We ran ωB97M-V//ωB97X-D3(BJ) on the reaction SiHClBrI(g) + e⁻ → SiHBrI⁺(g) + Cl⁻(g) + e⁻ (remark: not checked against measurements) and found that its thermochemical threshold energy at 0 K is 8.45 eV. When the reaction Ga-O + H2O → Ga-OH + H-O of one molecule with one Ga-O bond in a-Ga2O3 (breaking one 1.89 Å bond, chosen for its low saddle-point energy, between an attacked Ga with 5 O ligands and a leaving O linking 3 Ga at 103° and 118° to the bond) is calculated with rev-vdW-DF2 on r2SCAN+rVV10 geometries (remark: barely checked against measurements; a learned potential made the glass; probably about 0.2 eV too low, to judge by coupled cluster on molecules; the search is unsure in glasses with a metal), the transition-state energy (relative to the free gas and the empty glass) is -0.42 eV. When Mo(CH2CHCH2)(CO) adsorbed on Mo(111) is calculated with rev-vdW-DF2 (remark: this method missed its lab check), the formation energy (against Mo(s), CH4(g), H2O(g) and H2(g)) is 2.36 eV. We ran transition-state theory on ωB97M-V//PBE0-D3(BJ) on the gas-phase reaction Mo(NtBu)2H(NMe2) → Mo(NtBu)2 + HNMe2 (remark: not checked against measurements; the saddle lies below the separated products; a ground state's spin is unsure; the products need a change of spin) and found that its log10 of the high-pressure rate constant in s⁻¹ (200 °C) is -10.2, its log10 of the high-pressure rate constant in s⁻¹ (300 °C) is -5.0 and its log10 of the high-pressure rate constant in s⁻¹ (400 °C) is -1.4. When a N interstitial (N_i) in BN (boron nitride) in F-43m (charge +1, spin 1, about D2d symmetry, nucleus: B with 4 N at 1.56 to 1.59 Å, 3.85 Å from the atom with the most spin, mean of 4 alike) is calculated with hybrid DFT (HSE06) (remark: in a test radical the isotropic part was over 25% off the all-electron value), the isotropic ¹¹B hyperfine coupling a is -0.30 MHz and the axial ¹¹B hyperfine coupling b (A∥ = a + 2b) is 0.33 MHz. We ran r2SCAN + T-matrix and Boltzmann transport on Co on Ga's site in zinc-blende GaP in F-43m (charge -1, 3 unpaired electrons, no free-carrier scattering, 1e20 defects/cm³) (remark: this method missed its lab check on dopants that give free carriers; leaves out scattering by the defect's spin or reorientation; the change in the bonds probably reaches beyond the atoms calculated) and found that its mean phonon-defect scattering rate from the mass change alone (0.5 THz) is 0.00022 ns⁻¹, its mean phonon-defect scattering rate from the mass change alone (1 THz) is 0.0039 ns⁻¹, its mean phonon-defect scattering rate from the mass change alone (1.5 THz) is 0.024 ns⁻¹, its mean phonon-defect scattering rate from the mass change alone (2 THz) is 0.11 ns⁻¹ and its mean phonon-defect scattering rate from the mass change alone (3 THz) is 1.7 ns⁻¹. We ran r2SCAN + transition-state theory with r2SCAN vibrations on a single Al vacancy at the mixed Al/Hf-terminated HfAl(001) surface (CrB type) (surface reconstruction not considered) (remark: this method missed its lab check on pure metals' adatoms; this ideal face wouldn't be stable in equilibrium) and found that its log10 of the defect's own diffusion coefficient in cm²/s at 300 °C (along [100]) is -8.9, its log10 of the surface mass-transport diffusivity δD in cm³/s at 100 °C (along [100], stoichiometric crystal) is -33.0, its log10 of the surface mass-transport diffusivity δD in cm³/s at 300 °C (along [100], stoichiometric crystal) is -25.0 and its log10 of the surface mass-transport diffusivity δD in cm³/s at 400 °C (along [100], stoichiometric crystal) is -22.8. We ran DFT (PBEsol) on the band of the bend of OH bonded to Si (one mode per cell) at the reacting site after the step O-H* + RuCp2 → O-Ru(C5H5)* + CpH on α-cristobalite SiO2(101) with a single-silanol density of 4.9 nm⁻² (supercell cross-section 1.6 nm²) (remark: not checked against measurements; the product may have lower forms) and found that its infrared intensity (per cell, field normal to the surface) is 31 km/mol. When the gas-phase dissociative ionization e⁻ + HfCl4(NCMe) → HfCl3(NCMe)⁺ + Cl + 2 e⁻ (NCMe: acetonitrile) is calculated with PBE0-D3(BJ)//ωB97X-D3(BJ) (remark: not checked against measurements), the thermochemical threshold energy at 0 K is 10.48 eV. When a neutral O atom interacting with a neutral Cd atom in vacuum (lowest state found, impact parameter b = 0, vs. E_cm) is calculated with scalar-relativistic LDA (remark: not checked against measurements), the distance of closest approach (at 1000 eV) is 0.4585 Å and the distance of closest approach (at 3000 eV) is 0.2969 Å. When Er on Al's site in alpha-Al2O3 in R-3c is calculated with DD-RSH-CAM (remark: the carriers may be the host's own; a charge may not be stable), the highest stable charge is 2 e. We ran rev-vdW-DF2 on Ta(CH3)Cl2(ads) → TaCl2(ads) + CH3(ads) on TaSi2(10-12) with Si termination (remark: this method missed its lab check; the surface itself rearranges) and found that its activation barrier from the adsorbed reactant is 0.63 eV. We ran HSE06 on r2SCAN geometries on a Ga atom (bonded to 4 O at 1.82 to 1.89 Å) (the 2nd highest in coupling of 3 such) in low-density a-InGaZnO4 model with ρ = 5.24 g·cm⁻³ (quenched sample no. 7, free of defects) (remark: such values missed their lab check; a learned potential made the glass) and found that its quadrupole coupling C_Q of ⁷¹Ga is 20.1 MHz. When β-Ga2O3 (C2/m) with Mo on 1.67% of the Ga sites (6.3×10²⁰ cm⁻³) (periodic array of neutral dopants, site beside 6 O, at the undoped r2SCAN lattice, no spin-orbit coupling) is calculated with TASK on r2SCAN geometries (remark: not checked against measurements), the dopant scattering potential for electrons (rms matrix element times cell volume, between states 0.56 Å⁻¹ apart and 0.92 eV from the band edge) is 34 eV Å³. We ran ωB97M-V/SMD//B3LYP-D4 on the aqueous oxidation of the Si-Si bond of Si(SiH3)(NH2)(OH)-SiH3 (a cluster model of silicon with nitrogen) by HO2⁻ (microsolvated by 3 additional H2O, c(etchant) = 1 mol/L, oxidation in multiple steps) (remark: this method missed its lab check) and found that its Gibbs energy barrier at 25 °C (largest rise from the reactants or any minimum reached first) is 24.3 kJ/mol, its log10 of the Eyring rate per bond in s⁻¹ (25 °C, 1 mol/L of etchant) is 8.5 and its log10 of the second-order Eyring rate constant per bond in L mol⁻¹ s⁻¹ (25 °C, dilute limit) is 9.1. When an intermediate of the gas-phase ligand exchange Pt(CH3)3Cp + AlH3 → PtH(CH3)2Cp + AlH2(CH3) (singlet, with both the old and the new bonds) is calculated with PW6B95-D3(BJ)//ωB97X-D3(BJ) (remark: not checked against measurements; a run didn't converge), the enthalpy at 298 K relative to the separated reactants is -24.6 kJ/mol.